| Formula | Space group | Theory | Cell volume per atom [Å^3/atom] |
|---|---|---|---|
| monoclinic Sr2GeO2S2 | C2/m, No. 12 | GGA-PBEsol | 18.1 |